First-principles data

[r2SCAN] tetragonal Sc2Gd2Ge2C (I4/mmm): magnetization M = 0.00 μB per atom
[r2SCAN] orthorhombic Nb3TiHf (Cmcm): magnetization M = 0.00 μB per atom
[r2SCAN] tetragonal Sn4AlNi15 (P4/mmm): magnetization M = 0.07 μB per atom
[r2SCAN+rVV10] tetragonal UFr4Se4 (I-42m): magnetization M = 0.22 μB per atom
[r2SCAN] EuPaIr2 (Pmmn): magnetization M = 0.00 μB per atom
[r2SCAN+U+rVV10] cubic MnMgCs2Cl6 (Fm-3m): magnetization M = 0.00 μB per atom
[r2SCAN+U] AgNi2Cl6 (P-31m): magnetization M = 0.33 μB per atom
[r2SCAN+rVV10] C12H32CuF2N4O4 (P-1): magnetization M = 0.02 μB per atom